1. bare Ru(0001), surface Ru atom (bonded to 9 Ru, and to O and C of the adsorbate; level with the adsorbate-free surface's top heavy atom; one of 4 alike) beside intact adsorbed dicobalt hexacarbonyl tert-butylacetylene, coverage 0.63 per nm²: r²SCAN ΔSCF on r²SCAN+rVV10 geometries (remark: its lab check passed, but had no case like this; partly dissociated, with a bond stretched by over 18%) binding energy of the Ru 3d5/2 photoemission line (zero at the Fermi level, calibrated using one measured line) 279.88 eV, Ru 3d5/2 binding energy shift relative to the substrate peak -0.11 eV, initial-state contribution to the Ru 3d5/2 core-level shift relative to the substrate peak -0.10 eV, final-state contribution to the Ru 3d5/2 core-level shift relative to the substrate peak -0.01 eV